Calculated properties

amorphous In-Ga-Zn oxide (In:Ga:Zn = 2:3:1), O atom (bonded to 3 In and 1 Zn; 3.21 Å from the defect) at an O vacancy with one H 4.2 Å away (charge -1; as H on metal; the missing O was bonded to 2 In and 2 Ga; the metals nearest to the vacant site are In at 1.6 Å, Zn at 1.8 Å, Ga at 1.9 Å, Ga at 3.1 Å and Ga at 3.6 Å)
functional: r²SCAN
remark: not checked against measurements; a learned potential made the glass; it may ionize in a larger cell; metals trap two of the electrons, and in HSE06 such forms are almost never as stable as charge +1; without the cell's charged background, about 0.2 eV higher per unit of positive charge; with the core hole its sign may differ
initial-state contribution to the O 1s binding energy shift from the average over O atoms in the defect-free film: -0.54 eV
initial-state O 1s core-level binding energy shift relative to the same atom in the defect-free structure: -0.19 eV

amorphous Ga-Zn oxide (Ga:Zn = 1:5), O atom (bonded to 4 Zn; 3.13 Å from the defect) at interstitial H (charge -1; as a hydroxyl; nearest metals Zn at 2.3 Å, Zn at 2.4 Å, Zn at 2.5 Å, Ga at 2.5 Å and Zn at 2.7 Å)
functional: r²SCAN
remark: not checked against measurements; a learned potential made the glass; metals trap two of the electrons, and in HSE06 such forms are almost never as stable as charge +1; includes a lasting rearrangement of the glass; without the cell's charged background, about 0.2 eV higher per unit of positive charge; with the core hole its sign may differ
initial-state contribution to the O 1s binding energy shift from the average over O atoms in the defect-free film: -0.12 eV
initial-state O 1s core-level binding energy shift relative to the same atom in the defect-free structure: -0.67 eV

amorphous In-Ga-Zn oxide (In:Ga:Zn = 3:2:1), O atom (bonded to 1 In, 1 Ga and 1 Zn; 3.50 Å from the defect) at an O vacancy (charge 0; the missing O was bonded to 1 In, 2 Ga and 1 Zn; nearest metals In at 1.6 Å, Ga at 1.6 Å, Ga at 2.7 Å, Zn at 3.1 Å and Ga at 3.2 Å)
functional: r²SCAN
remark: not checked against measurements; a learned potential made the glass; the structure isn't a minimum in HSE06; with the core hole its sign may differ
initial-state contribution to the O 1s binding energy shift from the average over O atoms in the defect-free film: -0.24 eV
initial-state O 1s core-level binding energy shift relative to the same atom in the defect-free structure: 0.13 eV

Ga-Zn-O in the amorphous phase (Ga:Zn at. ratio 2:1), O atom (bonded to 2 Ga and 1 Zn; 2.87 Å from the defect) at an O vacancy (charge +2; the missing O was bonded to 2 Ga and 1 Zn; nearest metals Zn at 2.4 Å, Ga at 2.5 Å, Ga at 2.8 Å, Ga at 2.9 Å and Zn at 3.3 Å)
functional: r²SCAN
remark: not checked against measurements; a learned potential made the glass; without the cell's charged background, about 0.2 eV higher per unit of positive charge; with the core hole its sign may differ
initial-state contribution to the O 1s binding energy shift from the average over O atoms in the defect-free film: -0.23 eV
initial-state O 1s core-level binding energy shift relative to the same atom in the defect-free structure: -0.27 eV

amorphous In-Ga oxide (In:Ga = 3:1), O atom (bonded to 2 In and 1 Ga; to 3 In and 1 Ga without the defect; 3.07 Å from the defect) at an O vacancy with one H 3.7 Å away (charge -1; as H on metal; the missing O was bonded to 2 In and 1 Ga; the metals nearest to the vacant site are In at 2.0 Å, In at 2.0 Å, In at 3.4 Å, In at 3.4 Å and In at 3.5 Å)
functional: r²SCAN
remark: not checked against measurements; a learned potential made the glass; metals trap two of the electrons, and in HSE06 such forms are almost never as stable as charge +1; without the cell's charged background, about 0.2 eV higher per unit of positive charge; with the core hole its sign may differ
initial-state contribution to the O 1s binding energy shift from the average over O atoms in the defect-free film: -0.15 eV
initial-state O 1s core-level binding energy shift relative to the same atom in the defect-free structure: -0.43 eV

amorphous In₂O₃ (a-In₂O₃), O atom (neighbours In at 2.08 Å (which has 5 O), In at 2.12 Å (3 O), In at 2.15 Å (6 O); 2.79 Å from the defect) at an O vacancy (charge 0; the missing O was bonded to 3 In; nearest metals In at 1.8 Å, In at 2.0 Å, In at 2.6 Å, In at 3.5 Å and In at 3.8 Å)
functional: r²SCAN
remark: not checked against measurements; a learned potential made the glass; the structure isn't a minimum in HSE06; with the core hole its sign may differ
initial-state contribution to the O 1s binding energy shift from the average over O atoms in the defect-free film: -0.10 eV
initial-state O 1s core-level binding energy shift relative to the same atom in the defect-free structure: 0.41 eV

amorphous Ga₂O₃ (a-Ga₂O₃), O atom (bonded to 4 Ga; 2.61 Å from the defect) at an O vacancy holding one H (charge -1; as H on metal; the missing O was bonded to 3 Ga; nearest metals Ga at 1.4 Å, Ga at 1.5 Å, Ga at 2.6 Å, Ga at 2.8 Å and Ga at 3.4 Å)
functional: r²SCAN
remark: not checked against measurements; a learned potential made the glass; the structure isn't a minimum in HSE06; metals trap two of the electrons; without the cell's charged background, about 0.2 eV higher per unit of positive charge; with the core hole its sign may differ
initial-state contribution to the O 1s binding energy shift from the average over O atoms in the defect-free film: 0.18 eV
initial-state O 1s core-level binding energy shift relative to the same atom in the defect-free structure: -0.42 eV

Ga-Zn-O in the amorphous phase (Ga:Zn at. ratio 5:1), O atom (bonded to 3 Ga; 3.76 Å from the defect) at interstitial H (charge +1; as a hydroxyl; nearest metals Ga at 2.4 Å, Ga at 2.4 Å, Ga at 2.8 Å, Zn at 2.9 Å and Ga at 3.0 Å)
functional: r²SCAN
remark: not checked against measurements; a learned potential made the glass; without the cell's charged background, about 0.2 eV higher per unit of positive charge; with the core hole its sign may differ
initial-state contribution to the O 1s binding energy shift from the average over O atoms in the defect-free film: -0.29 eV
initial-state O 1s core-level binding energy shift relative to the same atom in the defect-free structure: 0.00 eV

a-InGaZnO₄ cooled at a rate of 270 × 10¹² K/s, O atom (bonded to 3 In and 1 Zn; 2.54 Å from the defect) at an O vacancy holding one H (charge -1; as H on metal; the missing O was bonded to 1 In, 1 Ga and 2 Zn; nearest metals Ga at 1.7 Å, Zn at 1.9 Å, In at 2.1 Å, Zn at 2.2 Å and Zn at 3.4 Å)
functional: r²SCAN
remark: not checked against measurements; a learned potential made the glass; metals trap two of the electrons, and in HSE06 such forms are almost never as stable as charge +1; without the cell's charged background, about 0.2 eV higher per unit of positive charge; with the core hole its sign may differ
initial-state contribution to the O 1s binding energy shift from the average over O atoms in the defect-free film: 0.42 eV
initial-state O 1s core-level binding energy shift relative to the same atom in the defect-free structure: 0.20 eV

amorphous multicomponent oxide with In, Ga and Zn cations in a mole ratio of 3:1:1, O atom (bonded to 3 In and 1 Zn; 2.66 Å from the defect) at an O vacancy (charge +2; the missing O was bonded to 4 In; nearest metals In at 2.2 Å, In at 2.5 Å, In at 2.6 Å, In at 2.7 Å and In at 3.1 Å)
functional: r²SCAN
remark: not checked against measurements; a learned potential made the glass; without the cell's charged background, about 0.2 eV higher per unit of positive charge; with the core hole its sign may differ
initial-state contribution to the O 1s binding energy shift from the average over O atoms in the defect-free film: 0.94 eV
initial-state O 1s core-level binding energy shift relative to the same atom in the defect-free structure: 0.42 eV

In-Zn-O in the amorphous phase (In:Zn at. ratio 2:1), O atom (bonded to 3 In and 1 Zn; 2.81 Å from the defect) at an O vacancy (charge +2; the missing O was bonded to 2 In and 2 Zn; nearest metals Zn at 2.0 Å, In at 2.2 Å, Zn at 2.3 Å, In at 2.4 Å and In at 3.6 Å)
functional: r²SCAN
remark: not checked against measurements; a learned potential made the glass; includes a lasting rearrangement of the glass; without the cell's charged background, about 0.2 eV higher per unit of positive charge; with the core hole its sign may differ
initial-state contribution to the O 1s binding energy shift from the average over O atoms in the defect-free film: -0.37 eV
initial-state O 1s core-level binding energy shift relative to the same atom in the defect-free structure: 0.02 eV

In-Ga-O in the amorphous phase (In:Ga at. ratio 1:2), O atom (bonded to 1 In and 3 Ga; 2.82 Å from the defect) at an O vacancy holding two H (charge +2; as one H on metal and a hydroxyl; the missing O was bonded to 2 In and 1 Ga; nearest metals Ga at 1.9 Å, In at 2.7 Å, Ga at 3.0 Å, Ga at 3.2 Å and In at 3.4 Å)
functional: r²SCAN
remark: not checked against measurements; a learned potential made the glass; without the cell's charged background, about 0.2 eV higher per unit of positive charge; with the core hole its sign may differ
initial-state contribution to the O 1s binding energy shift from the average over O atoms in the defect-free film: -0.05 eV
initial-state O 1s core-level binding energy shift relative to the same atom in the defect-free structure: -0.04 eV

amorphous multicomponent oxide with In, Ga and Zn cations in a mole ratio of 1:2:1, O atom (bonded to 1 In and 2 Ga; 3.01 Å from the defect) at an O vacancy holding one H (charge +1; as H on metal; the missing O was bonded to 2 Ga and 1 Zn; nearest metals Ga at 1.6 Å, Zn at 2.6 Å, Ga at 2.7 Å, Ga at 2.9 Å and Ga at 3.1 Å)
functional: r²SCAN
remark: not checked against measurements; a learned potential made the glass; without the cell's charged background, about 0.2 eV higher per unit of positive charge; with the core hole its sign may differ
initial-state contribution to the O 1s binding energy shift from the average over O atoms in the defect-free film: 0.08 eV
initial-state O 1s core-level binding energy shift relative to the same atom in the defect-free structure: 0.30 eV

amorphous In-Ga oxide (In:Ga = 1:5), O atom (bonded to 2 Ga; 3.60 Å from the defect) at an O vacancy (charge 0; the missing O was bonded to 1 In and 2 Ga; nearest metals In at 1.4 Å, Ga at 1.5 Å, Ga at 2.5 Å, In at 3.4 Å and Ga at 3.6 Å)
functional: r²SCAN
remark: not checked against measurements; a learned potential made the glass; with the core hole its sign may differ
initial-state contribution to the O 1s binding energy shift from the average over O atoms in the defect-free film: -0.01 eV
initial-state O 1s core-level binding energy shift relative to the same atom in the defect-free structure: -0.20 eV